Computed values

monoclinic SnSi3CGe3 in No. 8 by BLYP -> theoretical electronic band gap 0.33 eV
tetragonal ordered CsBr0.5I0.5 in No. 123, (110) surface, 6.2 Å film by GGA-PBEsol -> theoretical electronic band gap 3.80 eV